DFT results

According to LDA, ordered Mg0.2Cd0.4Hg0.4Te (space group F222) has a calculated gap between filled and empty levels of 0.106 eV.